Computed values

When tetragonal strontium palladium phosphide Sr2Pd4P3 (100) (I-4m2) (6.3-Å-thick slab) is calculated with HSE06, the electron work function is 3.94 eV. When hexagonal barium iron hydride BaFe2H6 (10-11) (P6/mmm) (9.2-Å-thick slab) is calculated with HISS (remark: doubtful: this k-mesh is coarse for a metal), the electron work function is 3.45 eV. We ran LDA on trigonal intermetallic Pu2TaRh9 (0001) (P-3m1) (20.4-Å-thick slab) and found that its electron work function is 4.30 eV. We ran LDA on tetragonal magnesium cadmium oxide MgCd4O5 (001) (I4/mmm) (11.5-Å-thick slab) (remark: doubtful) and found that its electron work function is 4.87 eV. When orthorhombic intermetallic CaPtZn3 (110) (Cmcm) (15.4-Å-thick slab) is calculated with HSE06, the electron work function is 3.89 eV. We ran HSEsol on the (10-11) surface of Ti4Mo3 (R-3m) (11.3 Å film) and found that its electron work function is 3.18 eV. We ran HSE06 on the (010) surface of VW2GeSi5 (Fmm2) (20.4 Å film) and found that its electron work function is 4.34 eV. When tetragonal La5P4S (100) (I4/mmm) (8.4-Å-thick slab) is calculated with PBEsol, the electron work function is 2.78 eV. When the (11-20) surface of Ba2SrCa (R3m) (6.2 Å film) is calculated with r2SCAN+SOC, the electron work function is 2.48 eV. When a sheet of Ti2SiAsTe2 (P-4m2) (1 layer) is calculated with LDA, the electron work function is 4.87 eV. When the (110) surface of Y5PdCu4 (P4/mmm) (9.7 Å film) is calculated with r²SCAN, the electron work function is 3.23 eV. When monoclinic intermetallic Mg6Pt5Ag (001) (P2/m) (13.7-Å-thick slab) is calculated with PBEsol, the electron work function is 4.28 eV. We ran PBEsol on triclinic intermetallic W2Mo13 (010) (P-1) (12.8-Å-thick slab) (remark: doubtful: a label or description may not fit the structure that was computed) and found that its electron work function is 4.20 eV. When the (110) surface of Fe3Al5 (P4/mmm) (8.3 Å film) is calculated with PBEsol, the electron work function is 4.63 eV. We ran BEEF-vdW on rhombohedral intermetallic BaIrRhCu (11-20) (R3m) (8.7-Å-thick slab) and found that its electron work function is 3.87 eV. When trigonal intermetallic Ta4Nb5 (10-10) (P-3m1) (4.0-Å-thick slab) is calculated with r²SCAN, the electron work function is 3.94 eV.